According to SevenNet-0 (machine-learned potential), the (1 0 0) facet of Ge2 Nb1 Ti2 (space group P4/mbm, No. 127) (6.8 Å film) has a surface energy of 2.05 J m-2.

According to PBEsol, the (010) surface of TeSe (space group P212121) (9.9 Å film) has a surface energy of 0.21 J m-2.

At the PBEsol level, the (110) surface of Ni2AgSi (space group P4/mmm) (5.8 Å film) shows a surface energy of 1.56 J m-2.

At the r2SCAN+SOC level, the (11$\bar{2}$0) facet of Ba1 Ge1 Rh1 Sr1 (space group R3m, No. 160) (4.3 Å film) shows a surface energy of 0.58 J m-2.

According to LDA, the (0 1 0) facet of As1 In3 S3 (space group Cm, No. 8) (6.1 Å film) (remark: doubtful: it includes the strain energy of another functional's geometry) has a surface energy of 0.55 J m-2.

According to MACE-MPA-0 (machine-learned potential), the (11$\bar{2}$0) facet of Li1 N3 (space group R$\bar{3}$m, No. 166) (4.9 Å film) has a surface energy of 0.31 J m-2.

At the HSE06 level, the (1 0 0) facet of As1 Pt3 Y1 (space group I4mm, No. 107) (8.0 Å film) (remark: doubtful: it includes the strain energy of another functional's geometry) shows a surface energy of 1.46 J m-2.

At the r2SCAN level, the (10$\bar{1}$0) facet of C1 Ga1 Hf1 Ta1 (space group P$\bar{3}$m1, No. 164) (13.7 Å film) shows a surface energy of 2.77 J m-2.